Si2N2O, recoiling Si atom, sinoite structure, axes c < b < a, bonded to 3 N and 1 O, 200-atom cell at 0 K, kicked along [-0.25 0.69 1], 46° from pointing at a bonded neighbour, on a line that passes 0.5 Å from the O atom 3.3 Å ahead, one trajectory after a recoil of 46.9 eV; r2SCAN molecular dynamics; d_min(O–Si) reached in the cell 1.22 angstrom; closest approach between any two silicon atoms in the cell 1.75 angstrom